Simulation summary

amorphous phase of In-Ga-Zn-O with 2:1:1 cation stoichiometry, O atom (bonded to 3 In; 3.09 Å from the defect) at interstitial H (charge -1; as a hydroxyl; nearest metals In at 2.8 Å, In at 2.8 Å, In at 2.9 Å, In at 3.0 Å and In at 3.1 Å) / r²SCAN (remark: not checked against measurements; a learned potential made the glass; it may ionize in a larger cell; metals trap two of the electrons, and in HSE06 such forms are almost never as stable as charge +1; includes a lasting rearrangement of the glass; without the cell's charged background, about 0.2 eV higher per unit of positive charge; with the core hole its sign may differ) / O 1s binding energy shift in the initial-state approximation, relative to the O mean in the pristine film -0.22 eV / defect-induced initial-state shift in the O 1s binding energy of the same atom -0.12 eV
gas-phase reaction SeH(SMe) → SeH + SMe / CCSD(T)//PBE0-D3(BJ) (remark: not checked against measurements) / bond dissociation enthalpy, ΔH_298 226.5 kJ/mol
AuAl2 (Fm-3m), C migration by the interstitial mechanism, at the highest saddle for diffusion in three dimensions, C next to 2 Al and 1 Au / r²SCAN / partial charge on carbon from Bader analysis -1.71 e / carbon atomic volume V from Bader partitioning 16.6 Å³
BHF2* on Mo(110) / optB88-vdW//rev-vdW-DF2 (remark: the same calculation in rev-vdW-DF2 missed its lab check on binding energies) / harmonic-oscillator adsorption free energy at 10 Pa, 200 °C 0.11 eV / harmonic-oscillator adsorption free energy at 10 Pa, 300 °C 0.36 eV / harmonic-oscillator adsorption free energy at 10 Pa, 400 °C 0.62 eV
diamond cubic Si (Fd-3m), defect pair of substitutional Au and substitutional N (AuSi–NSi), charge +1, spin 1/2, about C1 symmetry, nucleus: Si with 4 Si at 2.35 to 2.36 Å, 3.76 Å from the atom with the most spin / r2SCAN on HSE06 geometries (remark: the isotropic part lacks core polarization) / ²⁹Si Fermi contact term -20.7 MHz / A_dip(²⁹Si) (A∥ = A_iso + 2A_dip) -4.73 MHz
charge-compensated La/Gd co-doped polar orthorhombic HfO2 (Pca2_1) with La on 6.25% and Gd on 6.25% of cation sites and vacancies on 3.12% of O sites, stress-free, one quasi-random Hf28La2Gd2O62 cell, uniform polarization reversal through the tetragonal structure / HSE06 on r2SCAN+rVV10 geometries (remark: includes an atom's hop to another site; 4f levels left out) / theoretical electronic band gap (at the transition state) 5.5 eV
hydroxylated anatase TiO2(001), with 4.7 terminal OH per nm², after replacing 4.7 OH per nm² by Br, reaction OH(surface) + 1/2 Br2(g) → Br(surface) + 1/2 O2(g) + 1/2 H2(g), 1.28 nm² cell / rev-vdW-DF2//r2SCAN+rVV10 (remark: not checked against measurements) / cumulative average reaction energy up to this coverage, starting from zero 1.93 eV
monoclinic ZrO2, Al on the Zr site (AlZr), charge +1, spin 1, about C1 symmetry, nucleus: O with 3 Zr at 2.15 to 2.23 Å, 2.6 Å from the atom with the most spin / DD-PBE0 on HSE06 geometries (remark: a lower, rearranged state exists) / ¹⁷O hyperfine coupling (Axx + Ayy + Azz)/3 -22.6 MHz / uniaxial hyperfine constant b of the oxygen-17 nucleus (A∥ = a + 2b) -58.4 MHz / ¹⁷O CQ -12.4 MHz / spin density integrated over the atom's Voronoi cell 0.757 electrons
hydroxylated m-HfO2(-111) surface (OH coverage: 2.3 nm⁻² terminal, 2.3 nm⁻² bridging), gain peak (mostly the bend of CH bonded to two C; the 3rd highest in wavenumber of 3 such) in the infrared difference spectrum (after less before, reacting groups only, field normal to the surface, 20 cm-1 line width) of the step OH* + aniline → NHPh* + H2O, 1.3 nm² cell / r2SCAN+rVV10 (remark: such values missed their lab check in r2SCAN+rVV10; the product may have lower forms) / harmonic wavenumber 1343 cm⁻¹
β-SiC, H on the C site (HC), charge +1, H relaxed off the site, like an interstitial beside a vacancy, no free-carrier scattering, 1e20 defects/cm³ / r2SCAN + T-matrix and Boltzmann transport (remark: this method missed its lab check on dopants that give free carriers; the defect's scattering is probably a little low) / average phonon-defect scattering rate at 2 THz due to force-constant changes only 1.8 ns⁻¹ / average phonon-defect scattering rate at 3 THz due to force-constant changes only 21 ns⁻¹ / average phonon-defect scattering rate at 4 THz due to force-constant changes only 270 ns⁻¹ / average phonon-defect scattering rate at 6 THz due to force-constant changes only 210 ns⁻¹ / average phonon-defect scattering rate at 8 THz due to force-constant changes only 160 ns⁻¹ / average phonon-defect scattering rate at 12 THz due to force-constant changes only 110 ns⁻¹
Hf single atom + V_Se(top) in free-standing InSe monolayer / RPBE on r2SCAN+rVV10 geometries (remark: not checked against measurements; may not be converged; the atom pulls one of the sheet's from its place; the highest hop lies on one face, not in the crossing; a lower state that displaces an atom of the sheet isn't counted) / barrier to cross the sheet from its most stable binding site 1.30 eV
zincblende GeSi, C on the Ge site (CGe), ordered model, neutral, 1e20 defects/cm³ / PBEsol (partly with r2SCAN force constants) + T-matrix and Boltzmann transport (remark: the same calculation in r2SCAN missed its lab check; the real, disordered material conducts heat much less well) / lattice thermal conductivity κL at 200 K 95.2 W/(m·K) / lattice thermal conductivity κL at 400 K 50.6 W/(m·K) / lattice thermal conductivity κL at 600 K 35.0 W/(m·K)
gas-phase dissociative ionization e⁻ + ZrCl3(dmp) → ZrCl3⁺ + dmp + 2 e⁻, dmp: 3-dimethylaminopropyl / r2SCAN-D4//ωB97X-D3(BJ) (remark: not checked against measurements) / thermodynamic threshold energy at 0 K 11.28 eV
glassy Ga2O3, Ga atom (bonded to 4 O; 2.85 Å from the defect) at an O vacancy (charge 0; the missing O was bonded to 3 Ga; nearest metals Ga at 1.5 Å, Ga at 1.7 Å, Ga at 2.0 Å, Ga at 2.8 Å and Ga at 3.1 Å) / LAK on r2SCAN geometries (remark: such values missed their lab check; a learned potential made the glass) / ⁷¹Ga quadrupole coupling constant (C_Q) 24.2 MHz
aqueous acid–base equilibrium [Mo(OH)4(H2O)2] ⇌ H⁺ + [Mo(OH)5(H2O)]⁻ / ωB97M-V/SMD//B3LYP-D4 with no outer waters and a literature proton hydration energy (remark: this method missed its lab check; the method's mean absolute error on like measurements is 4.1 log units) / acid dissociation constant (pKa) at 25 °C 7.9 / standard Gibbs energy of reaction (ΔrG°) at 25 °C 44.9 kJ/mol
Si-terminated NbSi2(10-12) with an adlayer of CH3O, 1.53 nm² cell / RPBE//rev-vdW-DF2 (remark: not checked against measurements; the surface itself rearranges; may be far too high, as forms that rebuild the surface were set aside) / adlayer energy of formation normalized per adsorbate, 12.4 adsorbates per nm², reference gases CH4, H2O and H2 1.61 eV / adlayer energy of formation normalized per adsorbate, 13.0 adsorbates per nm², reference gases CH4, H2O and H2 1.71 eV
indium zinc oxide (amorphous, 1 In per 1 Zn), O atom (of a hydroxyl; neighbours Zn at 2.13 Å (which has 4 O), In at 2.19 Å (6 O), In at 2.20 Å (6 O); H at 1.010 Å; 1.01 Å from the defect) at interstitial H (charge +1; as a hydroxyl; nearest metals Zn at 2.4 Å, Zn at 2.6 Å, In at 2.6 Å, In at 2.8 Å and In at 3.0 Å), 1 eV broadening, energy scale calibrated to ZnO's measured peak / LAK with a full core hole on r2SCAN geometries (remark: such values missed their lab check; a learned potential made the glass) / oxygen K-edge XAS onset (0.25 Mb cross-section threshold) 533.19 eV / O K-edge XAS centroid (528–548 eV) 539.53 eV / E_peak (O K-edge XAS, peak 1 of 3) 534.9 eV / position of the 2nd of 3 oxygen K-edge absorption peaks 536.9 eV / E_peak (O K-edge absorption, peak 3 of 3) 539.6 eV
B2(ads) → 2 B(ads) on mixed-terminated (Al/Ni) NiAl(110) / RPBE//rev-vdW-DF2 (remark: not checked against measurements; the surface itself rearranges) / ΔE_rxn (species adsorbed separately) 0.01 eV
α-Al2O3 (R-3c), Cr on Al's site, charge 0, spin 3/2, about C3 symmetry, nucleus: Al with 6 O at 1.85 to 1.97 Å, 3.49 Å from the atom with the most spin, mean of 3 alike / HSE06 (remark: the isotropic part lacks core polarization) / principal ²⁷Al hyperfine coupling of smallest magnitude 0.98 MHz / principal ²⁷Al hyperfine coupling of second-largest magnitude 1.03 MHz / principal ²⁷Al hyperfine coupling of largest magnitude 2.66 MHz
amorphous Ta2O5 with 4.7 OH per nm², carrying the product of O-H* + Ru(EtCp)2 → O-Ru(EtCp)* + EtCpH, reaction Ru(EtCp)* + H2 → RuH(EtCp)* + H* (with that H on an atom that held the fragment), 1.27 nm² cell / HSE06-D3(BJ)//r2SCAN+rVV10 (remark: not checked against measurements; one patch of a glass that a learned potential made; the slab has a lower form) / TS energy relative to separated reactants 0.74 eV / ΔEr for forming the adsorbed products from the non-interacting reactants 0.18 eV
the reaction Al(CH2CHCH2)I* → AlI* + CH2CHCH2* on Al/Rh-terminated RhAl(110) / optB88-vdW//rev-vdW-DF2 (remark: the same calculation in rev-vdW-DF2 missed its lab check) / energy barrier for the surface reaction from the adsorbed initial state 0.32 eV
single gas-phase pair of neutral Co and Y atoms, lowest electronic state found / scalar-relativistic r2SCAN / HOMO energy at 1.2 Å -3.51 eV / HOMO energy at 1.3 Å -3.51 eV / HOMO energy at 1.4 Å -3.56 eV / HOMO energy at 1.5 Å -3.63 eV / HOMO energy at 1.6 Å -3.73 eV / HOMO energy at 1.8 Å -3.95 eV
a-InGaZnO4 with OH coverage of 6.9 nm⁻², Al atom (in C2H6Al; bonded to 2 C, and to 2 O of the surface) of the adsorbed product of the step O-H* + AlMe3 → O-AlMe2* + CH4, coverage 0.86 per nm² / r2SCAN+rVV10 (remark: one small patch, and a learned potential made the glass; the surface is metastable, as it has a lower form; the product may have lower forms) / minimum bond distance r_min(Al–C) 1.96 angstrom / d_max(Al–C) 1.97 angstrom / minimum Al–O bond distance to the substrate 1.82 angstrom / maximum bond length r_max(Al–O_surf) 1.86 angstrom / z coordinate relative to the highest non-hydrogen atom of the slab without adsorbate 0.5 angstrom
gas-phase reaction Ru(allyl)2(cod) + NH3 → Ru(allyl)(NH2)(cod) + propene, cod: 1,5-cyclooctadiene / ωB97M-V//PBE0-D3(BJ) (remark: not checked against measurements) / reaction enthalpy at 298 K 94.9 kJ/mol / Gibbs free energy change of the reaction at 298 K and 1 bar 78 kJ/mol / Gibbs free energy change of the reaction at 500 K and 1 bar 67 kJ/mol / Gibbs free energy change of the reaction at 700 K and 1 bar 57 kJ/mol
the gas-phase dissociative ionization e⁻ + HfCl3(Me-amd) → HfCl2(Me-amd) + Cl⁺ + 2 e⁻, Me-amd: N,N'-dimethylacetamidinato / PBE0-D3(BJ)//ωB97X-D3(BJ) (remark: not checked against measurements) / thermodynamic threshold energy at 0 K 18.12 eV
BN (F-43m), P on B's site, charge +2, no free-carrier scattering, 1e20 defects/cm³ / r2SCAN + T-matrix and Boltzmann transport (remark: this method missed its lab check on dopants that give free carriers; the defect's scattering is probably a little low) / κ_lat at 300 K with the defect modeled as a pure force-constant perturbation 716 W/(m·K)
adsorbed CH3CH2CH2CH2 on Al/Sc-terminated Al3Sc(111) / rev-vdW-DF2 / q_ads (Bader) -0.75 e / ΔΦ (after minus before adsorption) at one adsorbate per 1.16 nm² -0.54 eV / highest harmonic vibrational frequency of the adsorbate 3016 cm⁻¹
a single Cu adatom on Ag(111) / PBEsol (remark: the same calculation in r2SCAN+rVV10 missed its lab check on barriers) / surface migration energy by the hopping mechanism, easiest direction 0.088 eV
C (Fd-3m), defect pair of substitutional N and the vacancy (NC–VC), charge -1, spin 1, about C3v symmetry / r2SCAN on HSE06 geometries (remark: such values missed their lab check; not corrected for spin contamination) / electron spin dipole-dipole part of the fine-structure parameter D 3289 MHz / spin-spin ZFS parameter abs(ESS) 0.00 MHz
CHOH adsorbate on γ-phase TiAl(110) with Al termination / rev-vdW-DF2 (remark: this method missed its lab check; some starts fell apart, so it may be short-lived) / formation energy referenced to gas-phase CH4, H2O and H2 1.50 eV
I incorporated at one Si lattice site in the uppermost plane of the Si-terminated (111) facet of C54 TiSi2, axes a < b < c, I relaxes off the site / RPBE on rescaled rev-vdW-DF2 geometries (remark: the same calculation in rev-vdW-DF2 missed its lab check on pure metals; the clean surface is partly reconstructed) / I-for-Si substitutional energy with μ(I) = E(HI, gas) − ½E(H2, gas) and μ(Si) = E(solid Si) per atom -1.04 eV / energy of segregation from the corresponding site 4.4 Å deep to this site (negative if favorable) -4.24 eV
an isolated pair of neutral Co and Ir atoms, lowest electronic state found, relative to the separate atoms / scalar-relativistic MP2 (remark: not checked against measurements; lacks spin-orbit coupling, which matters here; far from CCSD(T), as second order isn't enough) / two-body interaction energy at 1.3 Å separation 26.52 eV / two-body interaction energy at 1.4 Å separation 13.76 eV